Within DFT (r2SCAN), SrNi3Zn9 (C2/m) is found to have a states at the Fermi level of 0.38 per eV per atom.

Hf3TiN4 (R-3m) was studied in DFT (r2SCAN), where its states at the Fermi level equals 0.32 per eV per atom.

Within DFT (r2SCAN), Hf₂Pt₂Au (P4/mbm, tetragonal) is found to have a states at the Fermi level of 0.54 per eV per atom.

Sc₃AuSi₃ (Pnma, orthorhombic) was studied in DFT (r2SCAN), where its states at the Fermi level equals 0.29 per eV per atom.